DFT (LDA) gives trigonal As<sub>2</sub>Ga<sub>2</sub>InN in P3m1, #156 a D(E) averaged from about 0.4 eV below to about 0.4 eV above E<sub>F</sub> of 0.139 states/eV per atom. LDA (VWN) predicts that hexagonal N<sub>2</sub>TaW in P-6m2, #187 has a D(E) averaged from about 0.2 eV below to about 0.2 eV above E<sub>F</sub> of 0.411 states/eV per atom and a mean carrier speed at the Fermi energy of 5.543 10⁵ m/s. DFT-PBEsol gives orthorhombic GaO<sub>6</sub>Y<sub>3</sub> in Cmc2<sub>1</sub>, #36 (at 5 GPa) (remark: doubtful) a directionally averaged hole effective mass (harmonic mean) of 1.807 m0. DFT-PBEsol gives monoclinic AlGeLiO<sub>6</sub>Si in P2, #3 (+1% biaxial strain in the (010) plane) a directionally averaged hole effective mass (harmonic mean) of 2.489 m0, a strain energy of 0.929 meV/atom and an average in-plane stress (tensile positive) of 1.082 GPa. DFT (r2SCAN) gives CuSnF6 in I4/m a net magnetization of 0.1 μB per atom. DFT (LDA) gives trigonal C<sub>5</sub>Ge<sub>3</sub>Si<sub>4</sub> in P3m1, #156 a D(E) averaged from about 0.4 eV below to about 0.4 eV above E<sub>F</sub> of 0.175 states/eV per atom. MACE-MPA-0 (machine-learned potential) gives tetragonal Co<sub>8</sub>MoNbRu<sub>4</sub>W<sub>2</sub> in I4mm, #107 (at 2.5 GPa) a volume per atom of 13 Å^3/atom. rVV10 predicts that gray As in R-3m, #166 (+4.5% uniaxial strain along [11-20]) has a D(E) averaged from about 0.2 eV below to about 0.2 eV above E<sub>F</sub> of 0.112 states/eV per atom, a strain energy of 10.94 meV/atom and a tension-positive uniaxial stress of 3.415 GPa. DFT (r2SCAN) gives RuAgCu2 in P2/m (+3.6% biaxial strain in the (001) plane, other dimensions held) a D(E) averaged from about 0.2 eV below to about 0.2 eV above E<sub>F</sub> of 0.480 states/eV per atom, a mean carrier speed at the Fermi energy of 4.747 10⁵ m/s, a strain energy of 42.59 meV/atom and an average in-plane stress (tensile positive) of 12.72 GPa. DFT (r2SCAN) gives Gd3FeIn in Pm-3m (remark: doubtful) a volume per atom of 28 Å^3/atom. DFT-PBEsol predicts that orthorhombic Al<sub>12</sub>FeRu<sub>3</sub> in Amm2, #38 (-2.25% biaxial strain in the (001) plane) has a strain energy of 13.03 meV/atom and an average in-plane stress (tensile positive) of -5.661 GPa. BEEF-vdW predicts that trigonal HfSe<sub>6</sub>SnZr in P3m1, #156 has a volume per atom of 28 Å^3/atom. PET-OMat-S (machine-learned potential) predicts that orthorhombic Ir<sub>2</sub>O<sub>8</sub>TiW in Cmm2, #35 (+1% biaxial strain in the (100) plane, other dimensions held) has a strain energy of 3.777 meV/atom and an average in-plane stress (tensile positive) of 5.231 GPa. hybrid DFT (HSE06) predicts that trigonal BeTe<sub>6</sub>Zn<sub>5</sub> in P3m1, #156 has a theoretical smallest valence-to-conduction band gap at the same k-point of 2.434 eV. PET-OMat-S (machine-learned potential) predicts that trigonal Nb<sub>2</sub>ScTa<sub>6</sub> in P-3m1, #164 (+1% uniaxial strain along [11-20]) has a volume per atom of 19 Å^3/atom. rSCAN predicts that trigonal BaGeO<sub>6</sub>Ru in P312, #149 (remark: doubtful: it includes the strain energy of another functional's geometry) has an enthalpy of formation of -1.8 eV/atom. hybrid DFT (HSE06) predicts that monoclinic NiPdSi<sub>4</sub>Ti<sub>2</sub> in Pm, #6 (-2.4% uniaxial strain along [010]) has a theoretical electronic band gap of 0.0 eV. MACE-MPA-0 (machine-learned potential) predicts that trigonal Be<sub>2</sub>PbS<sub>3</sub> in P-3m1, #164 has a min. optical phonon freq. at Γ (imag. as negative) of -292.3 cm-1. DFT (r2SCAN) gives ZrRuMnAl in F-43m a net magnetization of 0.9 μB per atom. DFT (r2SCAN) gives tetragonal CdCs<sub>2</sub>F<sub>6</sub>Zn in P4/mmm, #123 (P4/mmm order with 67% unlike pairs) a theoretical electronic band gap of 4.1 eV. GW (G0W0 from r2SCAN) gives K2ZrTiO6 in Cm (+1.6% uniaxial strain along [100], other dimensions held) a theoretical electronic band gap of 4.3 eV. HSE12s gives cubic PuRh<sub>3</sub> in Pm-3m, #221 a theoretical electronic band gap of 0.0 eV. Experimentally, PuRh3 (Pm-3m) has a band gap of 0 eV (AuCu3 type, metallic, no gap). DFT-PBEsol predicts that orthorhombic CuF<sub>8</sub>Fe<sub>2</sub>Sr in Cmmm, #65 has a volume per atom of 13 Å^3/atom. PET-OMat-S (machine-learned potential) predicts that monoclinic NOY<sub>8</sub> in C2, #5 (+3% biaxial strain in the (010) plane) has a volume per atom of 29 Å^3/atom. DFT (r2SCAN) gives orthorhombic GaIn<sub>2</sub>N<sub>4</sub>Sc in Cmmm, #65 a theoretical electronic band gap of 1.3 eV. PET-OMat-S (machine-learned potential) predicts that rhombohedral C<sub>3</sub>Hf<sub>2</sub>N<sub>4</sub>Zr<sub>5</sub> in R3m, #160 has an elastic stiffness c44 of 159.6 GPa, a ν (Hill average) of 0.235, a longitudinal sound velocity v<sub>l</sub> (polycrystalline) of 7.074 km/s, a transverse sound velocity v<sub>t</sub> of the polycrystalline aggregate of 4.161 km/s and a Θ<sub>D</sub> (elastic) of 593.0 K. PET-OMat-S (machine-learned potential) predicts that rhombohedral Pd<sub>4</sub>Pt<sub>3</sub> in R3, #146 (on the lattice of Pt3Ni4) has a polycrystalline shear modulus in the Voigt-Reuss-Hill approximation of 99.01 GPa, a Hill Young's modulus E<sub>H</sub> of 276.6 GPa, an elastic stiffness c11 of 636.1 GPa, an elastic stiffness c12 of 378.2 GPa, an elastic stiffness c13 of 334.6 GPa and an elastic stiffness c33 of 656.6 GPa. BEEF-vdW gives tetragonal Al<sub>5</sub>CoNb in P4/mmm, #123 an enthalpy of formation of -0.4 eV/atom. DFT (r2SCAN) predicts that tetragonal Ge<sub>4</sub>N<sub>8</sub>PbSi in I-4, #82 (-1.6% uniaxial strain along [001]) has a volume per atom of 12 Å^3/atom. rigid-ion Morse (force field) gives cubic O<sub>7</sub>Sc<sub>2</sub>Ti<sub>2</sub> in Fd-3m, #227 (remark: without LO-TO splitting) a maximum zone-center phonon frequency (no LO-TO splitting) of 897 cm-1. PET-MAD-S 1.6+D3(BJ) (machine-learned potential) gives rhombohedral CdLa<sub>2</sub>NiO<sub>6</sub> in R3, #146 (R3 order with 71% unlike pairs) an E<sub>rel</sub> (reference: R-3 ordering, 57% unlike pairs) of 182.2 meV/atom. optPBE-vdW predicts that tetragonal AgCuSe<sub>4</sub>SiZn in I-4, #82 has a volume per atom of 24 Å^3/atom.